DFT results

According to r2SCAN on HSE06 geometries, substitutional F on the C site complexed with a F interstitial (F_C–F_i) in 4H-silicon carbide (4H polytype, charge +1, spin 1/2, on the quasi-cubic site of C, about C1 symmetry, nucleus: F with 2 Si at 1.76 to 1.82 Å, part of the defect, 1.82 Å from the atom with the most spin) (remark: probably depends on the cell's size) has an atomic spin population (Voronoi partitioning) of 0.030 electrons. At the HSE level, interstitial Os in diamond cubic Si in Fd-3m (charge +1, spin 1/2, about D2d symmetry, nucleus: Si with 4 Si at 2.36 to 2.38 Å and 1 Os at 2.75 Å, 2.75 Å from the atom with the most spin, mean of 2 alike) (remark: sensitive to the k-mesh) shows an atomic spin population (Voronoi partitioning) of 0.017 electrons, a s contribution to the site's PAW-sphere spin magnetisation of -0.001 electrons, a p-projected spin magnetization within the atom's PAW sphere of -0.005 electrons and an atomic d spin population ρd (PAW sphere) of 0.008 electrons. According to PBEsol on HSE06 geometries, substitutional C on the N site complexed with a missing O atom (C_N–V_O) in sinoite (disilicon dinitride oxide) (charge 0, spin 1/2, about C1 symmetry, nucleus: Si with 1 O at 1.63 Å and 3 N at 1.71 to 1.73 Å, 4.43 Å from the atom with the most spin) has an atomic spin population (Voronoi partitioning) of 0.003 electrons. At the r2SCAN on HSE06 geometries level, substitutional Cu on the Ga site (Cu_Ga) in β-gallium(III) oxide in C2/m (charge +1, spin 3/2, on the Ga site with 6 O at a mean 2.00 Å, about Cs symmetry, nucleus: Cu with 6 O at 1.94 to 2.03 Å, part of the defect and with the most spin) shows an atomic spin population (Voronoi partitioning) of 1.024 electrons. At the r2SCAN on HSE06 geometries level, a missing Hf atom complexed with a missing O atom (V_Hf–V_O) in monoclinic hafnia (charge -3, spin 1/2, on the O site with 3 Hf at a mean 2.08 Å, about C1 symmetry, nucleus: Hf with 7 O at 2.05 to 2.25 Å, 3.37 Å from the atom with the most spin) shows an atomic spin population (Voronoi partitioning) of 0.010 electrons. According to DD-PBE0 on HSE06 geometries, a missing Si atom (V_Si) in β-silicon nitride in P63/m (charge -3, spin 1/2, about Cs symmetry, nucleus: Si with 4 N at 1.65 to 1.78 Å, part of the defect, 1.65 Å from the atom with the most spin) has an atomic spin population (Voronoi partitioning) of 0.006 electrons. According to r2SCAN on HSE06 geometries, substitutional N on the O site complexed with a missing O atom (N_O–V_O) in zircon-type hafnium orthosilicate (charge 0, spin 1/2, about Cs symmetry, nucleus: Hf with 6 O at 2.05 to 2.26 Å and 1 N at 2.11 Å, 3.05 Å from the atom with the most spin) (remark: this charge is never the stable one) has an atomic spin population (Voronoi partitioning) of 0.032 electrons. According to DD-PBE0 on HSE06 geometries, a F interstitial complexed with a F interstitial (F_i–F_i) in IGZO in P2/m (Ga and Zn ordered in rows, charge -1, spin 1/2, about Cs symmetry, nucleus: In with 6 O at 2.14 to 2.24 Å, 3.12 Å from the atom with the most spin) (remark: this charge is never the stable one) has an atomic spin population (Voronoi partitioning) of -0.003 electrons. At the PBEsol on HSE06 geometries level, substitutional B on the Si site complexed with a H interstitial (B_Si–H_i) in α-quartz silicon dioxide in P3221 (charge +1, spin 1/2, about C1 symmetry, nucleus: Si with 4 O at 1.60 to 1.65 Å, 3.39 Å from the atom with the most spin) (remark: HSE06, which gave the structure, may spread the hole too far) shows an atomic spin population (Voronoi partitioning) of -0.001 electrons. According to PBEsol on HSE06 geometries, a missing Sn atom complexed with a H interstitial (V_Sn–H_i) in tetragonal rutile stannic oxide (charge -2, spin 1/2, about C1 symmetry, nucleus: Sn with 6 O at 2.02 to 2.07 Å, 2.07 Å from the atom with the most spin) has an atomic spin population (Voronoi partitioning) of -0.006 electrons. At the HSE level, substitutional N on the O site complexed with a H interstitial (N_O–H_i) in bixbyite indium(III) oxide (charge +1, spin 1/2, about C1 symmetry, nucleus: In with 5 O at 2.15 to 2.23 Å and 1 N at 2.19 Å, 2.19 Å from the atom with the most spin) (remark: this charge is never the stable one) shows an atomic spin population (Voronoi partitioning) of -0.006 electrons, a s contribution to the site's PAW-sphere spin magnetisation of -0.006 electrons, a p-projected spin magnetization within the atom's PAW sphere of -0.005 electrons and an atomic d spin population ρd (PAW sphere) of 0.001 electrons. At the PBEsol on HSE06 geometries level, substitutional O on the P site (O_P) in zinc-blende indium(III) phosphide (charge 0, spin 1/2, about Td symmetry, nucleus: In with 1 O at 2.31 Å and 3 P at 2.58 to 2.59 Å, 2.31 Å from the atom with the most spin, mean of 4 alike) shows an atomic spin population (Voronoi partitioning) of 0.075 electrons. At the HSE level, substitutional F on the O site (F_O) in m-zirconium dioxide (charge 0, spin 1/2, on the O site with 3 Zr at a mean 2.09 Å, about C1 symmetry, nucleus: Zr with 7 O at 2.06 to 2.25 Å, 3.41 Å from the atom with the most spin) shows an atomic spin population (Voronoi partitioning) of 0.032 electrons, a s contribution to the site's PAW-sphere spin magnetisation of 0.004 electrons and an atomic d spin population ρd (PAW sphere) of 0.025 electrons. According to r2SCAN on HSE06 geometries, a missing Ga atom (V_Ga) in cubic gallium(III) phosphide (charge -1, spin 1, about C3v symmetry, nucleus: Ga with 4 P at 2.36 to 2.37 Å, 4.61 Å from the atom with the most spin, mean of 3 alike) has an atomic spin population (Voronoi partitioning) of -0.002 electrons. According to r2SCAN on HSE06 geometries, P on Ge's site next to a vacancy of Si in zinc-blende SiGe in F-43m (an ordered alloy, charge -1, spin 1, about C3v symmetry, nucleus: Si with 4 Ge at 2.40 to 2.41 Å, 6.23 Å from the atom with the most spin, mean of 6 alike) (remark: the ground state is unsure) has an atomic spin population (Voronoi partitioning) of 0.019 electrons.